Pca2₁ Hf0.5Zr0.5O2 with 18.8% Gd on cation sites, compensated by vacancies on 4.69% of O sites, stress-free, one Hf13Zr13Gd6O61 SQS, homogeneous ferroelectric reversal along the tetragonal-mediated path by HSE06 on r²SCAN+rVV10 geometries (remark: not checked against measurements; the polar phase is strongly distorted; a more distorted form of the stress-free polar phase is lower; the tetragonal structure is distorted; the reversed state isn't stable) -> Eb to reach the tetragonal phase 5.2 meV per formula unit
polar orthorhombic (Pca21) HfO2 with Mn on 9.38% of the cation sites and compensating vacancies on 4.69% of the O sites, stress-free, one quasi-random Hf29Mn3O61 cell, uniform polarization reversal through the tetragonal structure by HSE06 on r²SCAN+rVV10 geometries (remark: not checked against measurements; the polar phase is strongly distorted; the tetragonal structure is distorted; the reversed state isn't stable) -> Eb to reach the tetragonal phase 10.5 meV per formula unit